rev-vdW-DF2 predicts that Ga3AlIn2Sb6 in Cm (remark: doubtful: it includes the strain energy of another functional's geometry) has a mixing enthalpy with respect to Cm GaAlSb₂ and Cm GaInSb₂ of 1.386 meV atom⁻¹.